Simulation summary

[HSE06 hybrid DFT] Cd3Zn2SeTe4 (I-4m2), (100) surface, 8.8 Å film: ionization potential = 5.72 eV
[DFT (PBEsol)] IrSF, sheet (remark: doubtful): ionization potential = 5.68 eV